Calculated properties

a-Ga-Zn-O (cation ratio Ga:Zn = 2:1), Ga atom (neighbours O at 1.85, 1.86, 1.99, 2.02 and 2.05 Å; nearest metal Ga at 2.72 Å; 2.43 Å from the defect) at an O vacancy (charge +1; the missing O was bonded to 2 Ga and 1 Zn; nearest metals Ga at 1.9 Å, Zn at 2.3 Å, Ga at 2.4 Å, Ga at 2.9 Å and Ga at 3.3 Å) by LAK on r2SCAN geometries (remark: a learned potential made the glass; this form is never the stable one in HSE06) -> s-orbital spin population in the atom's PAW sphere 0.002 electrons, α minus β p-electron population in the atom's PAW sphere 0.002 electrons, net spin of d character in the atom's projector augmented-wave sphere 0.002 electrons
hydroxyl-terminated α-Al2O3(0001) (15.3 μ-OH/nm²), band of the bend of OH bonded to two Al (the higher in wavenumber of 2 such; 21 modes per cell), A_cell = 1.4 nm² by r2SCAN+rVV10 (remark: such values missed their lab check in r2SCAN+rVV10) -> lowest harmonic frequency in the band 891 cm^-1, highest harmonic frequency in the band 987 cm^-1, harmonic IR band position for out-of-plane polarization 949 cm^-1, ν̃_harm for in-plane polarised light 926 cm^-1
a-In–Ga–Zn–O with cation ratio In:Ga:Zn = 1:1:4, O atom (neighbours Ga at 1.86 Å (which has 4 O), Zn at 1.96 Å (3 O), In at 2.09 Å (5 O); 2.67 Å from the defect) at an O vacancy (charge +1; the missing O was bonded to 1 In and 2 Zn; nearest metals Zn at 1.6 Å, Zn at 1.7 Å, Zn at 2.7 Å, In at 3.0 Å and In at 3.1 Å) by r2SCAN (remark: not checked against measurements; a learned potential made the glass; it may ionize in a larger cell; this form is never the stable one in HSE06) -> contact hyperfine parameter for O-17 -30.8 MHz, ¹⁷O hyperfine principal value (smallest in magnitude) -23.0 MHz, intermediate-magnitude principal value of the ¹⁷O hyperfine tensor -23.3 MHz, ¹⁷O HFC tensor principal value of greatest magnitude -46.0 MHz
second transition state in the aqueous cleavage of the P-O bond of PO(OH)2-OPO(OH)2 (a cluster model of phosphosilicate glass) by HF, 3 further explicit waters, etchant at 1 mol/L, associative path; at this point: H transfer by ωB97M-V/SMD//B3LYP-D4 -> WBI(P–O_leaving) 0.51, partial charge on the central P from IAO population analysis 2.26 e, net atomic charge of the leaving O from IAO population analysis -0.98 e
freestanding (011)-oriented HfO2 thin film 8 cation layers thick, cut from the ferroelectric orthorhombic Pca2_1 phase, polar c axis, coverage of 1 HCl per 37 Å² on each face by r2SCAN+rVV10 (remark: not checked against measurements; it may have no barrier to the lower form; only metastable) -> avg. bond length (cation layer no. 7 from the +P surface) 2.120 Å, avg. bond length (cation layer no. 8 from the +P surface) 2.133 Å
gaseous NH⁺, doublet, cation of: imidogen by r2SCAN-D4//ωB97X-D3(BJ) (remark: a ground state's spin is unsure) -> ΔE_elec (quartet − doublet) -0.21 eV
Mo substituting for Rh at the Σ3 (112)[1-10] symmetric tilt grain boundary in CsCl-type RhAl, most stable site, one solute atom per 0.87 nm² by r2SCAN -> minimum Mo-Al distance from the solute 2.56 Å, minimum Mo-Rh distance from the solute 2.99 Å, net Bader charge of the Mo solute -1.91 e, magnetic moment of the Mo solute (Hirshfeld) 0.00 Bohr magnetons, Voronoi volume of the Mo solute 14.3 Å3
InGaZnO4 (amorphous, low density, 4.75 g/cm³), O atom (bonded to 2 In and 1 Zn at 1.91 to 2.19 Å), quenched, defect-free, sample ID 6 by r2SCAN (remark: such values missed their lab check; a learned potential made the glass) -> nuclear quadrupole coupling constant C_Q of ¹⁷O 4.11 MHz, quadrupolar asymmetry parameter ηQ 0.65
isolated neutral Fe–Tl atom pair, collision: head-on, energy: CM frame, electronic state: lowest found by scalar-relativistic PBE0 (remark: not checked against measurements; lacks spin-orbit coupling, which matters here) -> minimum interatomic separation R_min in a collision at 1 eV 2.048 Å, minimum interatomic separation R_min in a collision at 3 eV 1.913 Å, minimum interatomic separation R_min in a collision at 10 eV 1.686 Å, minimum interatomic separation R_min in a collision at 30 eV 1.435 Å, minimum interatomic separation R_min in a collision at 100 eV 1.141 Å
borophosphosilicate glass with three B and two P to 14 Si (modelled as Si28B6P4O75), reaction Si-O + HF → Si-F + H-O of one molecule with one Si-O bond, at one 1.61 Å bond picked for a low product, with the attacked Si bonded to 4 O, and the leaving O to 1 B and 1 Si at an angle of 130° to the bond by rev-vdW-DF2 on r2SCAN+rVV10 geometries (remark: the same calculation in r2SCAN+rVV10 missed its lab check on reaction energies; the glass is a bond-switching model) -> net reaction energy E_rxn (reference: molecule in vacuum and empty glass matrix, negative values favorable) -0.63 eV
Si4O5N2 in non-crystalline form, one triplet O2 molecule, at the diffusion bottleneck of one model cell, within a ring of 7 silicon, 3 nitrogen and 4 oxygen atoms, centred 2.1 Å from the nearest atom of the undistorted glass, with a closest contact of 2.40 Å between O and O by rev-vdW-DF2 on r2SCAN+rVV10 geometries (remark: not checked against measurements; a learned potential made the glass; the search can miss sites where the gas takes an electron or reacts) -> permeation energy barrier ΔE_perm (top of the easiest pathway through the glass, with the free gas as zero) 1.75 eV, ETS − E_min for diffusion (TS: highest point of the easiest path through the glass, min: lowest-energy site) 1.85 eV
reaction Hacac* → acac* + H* on Al/Co-terminated CoAl(110), Hacac: acetylacetone (enol), acac: acetylacetonate by harmonic transition-state theory on optB88-vdW//rev-vdW-DF2 (remark: the same calculation in rev-vdW-DF2 missed its lab check on barriers) -> log10 of the forward rate constant in s⁻¹ at 200 °C 11.9, log10 of the forward rate constant in s⁻¹ at 300 °C 12.1, log10 of the forward rate constant in s⁻¹ at 400 °C 12.3, log10 of the reverse rate coefficient in s⁻¹ per surface site at 300 °C, for unit coverages of the reacting species 2.0, reactive sticking coefficient at 300 °C (log10) 0.0
dehydrated a-SiO2 (strained, exposed Si sites, 1.4 free OH nm⁻²), surface O atom (bonded to Si, and to Hf of the adsorbate; 0.1 Å above the adsorbate-free surface's top heavy atom) beside reacted HfCp2Me2 (split into C11H13Hf (on O) and CH3 (on Si)), 0.69 nm⁻² coverage by PBEsol ΔSCF on r2SCAN+rVV10 geometries (remark: its lab check passed, but had no case like this; one small patch, and a learned potential made the glass; the surface is metastable, as it has a lower form; other products may be lower) -> oxygen 1s ionisation energy referred to the adsorbate-free surface's vacuum level after calibration against a single measured line 536.49 eV, ΔBE(O 1s) vs. the substrate peak -1.69 eV
a single Au adatom on Si(100)-(2×1), with one Cl on each dimer atom by rev-vdW-DF2 (remark: the same calculation in r2SCAN+rVV10 missed its lab check on metal adatoms; it lies within the top layers, so is no ordinary adatom) -> atomic adsorption energy with respect to the isolated atom (negative means binding) -1.732 eV
Ir (Fm-3m), H–vacancy complex, vacancy creation plus H insertion from a H2 gas reservoir, H–Ir coordination number 3 by PBEsol on rescaled r2SCAN geometries (remark: not checked against measurements) -> dissolution energy neglecting zero-point vibrations 1.72 eV, energy of dissolution (r2SCAN ZPVE included) 1.77 eV
one additional O atom incorporated in an amorphous Ta36Si14N50 matrix, over-barrier hopping only, averaged over simulation cells by PBEsol + harmonic transition-state theory on rescaled r2SCAN geometries and vibrations (remark: not checked against measurements; one hop may have a higher saddle; the chain of hops may not join up in DFT; the glass itself settled at a site, which makes this unsure; a cell of the glass isn't fully settled; leaves out a cell with no converged saddle; for H in metallic glasses such barriers are mostly above the measured ones; a learned potential made the glass; may be off by several orders of magnitude) -> common logarithm of the diffusion coefficient D (m² s⁻¹) at 25 °C -50.2, common logarithm of the diffusion coefficient D (m² s⁻¹) at 100 °C -41.5, common logarithm of the diffusion coefficient D (m² s⁻¹) at 400 °C -25.9
(0001) face of 4H-SiC with a single hydrogen atom on every outermost silicon, reaction Si-H* + MoOCl4 → Si-Cl* + MoHOCl3, slab cell with a surface area of 0.98 nm² by optB88-vdW//r2SCAN+rVV10 (remark: not checked against measurements; on the hexagonally stacked one of this polytype's two terraces) -> reaction energy from the separated reactants to the adsorbed products -0.75 eV, ΔE_rxn (separated reactants → separated products) -0.28 eV, E_des of the gaseous product 0.46 eV
O substituting for one Co atom at a depth of 3.8 Å in Si-terminated CoSi2(111), O moves off-site on relaxation by RPBE on rescaled rev-vdW-DF2 geometries (remark: the same calculation in rev-vdW-DF2 missed its lab check on pure metals; the thin clean slab is slightly more stable with its upper planes slid) -> substitution energy E_sub with μ_O = E(H2O) − E(H2) in the gas phase and μ_Co from FM bulk Co 2.40 eV
gas-phase ion-pair formation e⁻ + tBu-dad → (CH3)3CNCH⁺ + (CH3)3CNCH⁻ + e⁻, parent molecule: 1,4-di-tert-butyl-1,4-diazabutadiene by PBE0-D3(BJ)//ωB97X-D3(BJ) (remark: not checked against measurements) -> thermochemical threshold Eth(0 K) 9.37 eV
tetragonal (P42/nmc) HfO2 with Al on 12.5% of the cation sites, Ce on 6.25% of the cation sites and compensating vacancies on 3.12% of the O sites, stress-free, one quasi-random Hf26Al4Ce2O62 cell by r2SCAN+rVV10 (remark: this method missed its lab check; the tetragonal cell is distorted, and is tetragonal only on average) -> mean static relative permittivity at constant strain 26.7, lowest principal static dielectric constant at constant strain 20.1, ε2^S (static, ε1^S ≤ ε2^S ≤ ε3^S, principal values) 26.3, largest principal static dielectric constant at fixed strain 33.7
SiI3CH2CHCH2/IrSi(011), Si-terminated, axes b < a < c by rev-vdW-DF2 (remark: this method missed its lab check) -> surface binding energy of the adsorbate, Eb (negative if bound) -1.60 eV, energy of formation from CH4(g), SiH4(g), HI(g) and H2(g) -0.79 eV
gaseous IrOF4, name: tetrafluorooxoiridium by ωB97M-V without VV10//ωB97X-D3(BJ) -> μ_tot 0.87 D
isolated neutral Al–Sn atom pair, lowest electronic state found, positive when Sn carries the partial positive charge by scalar-relativistic r2SCAN (remark: the basis may hold a barely bound electron too tightly) -> dipole at 0.4 Å internuclear separation -0.57 D
gaseous Sn(O)H, name: hydridooxotin by ωB97X-D3(BJ) -> harmonic wave number ν̃ of vibration 1 of 3 in order of increasing energy 388 cm^-1, harmonic wave number ν̃ of vibration 2 of 3 in order of increasing energy 582 cm^-1, harmonic wave number ν̃ of vibration 3 of 3 in order of increasing energy 1736 cm^-1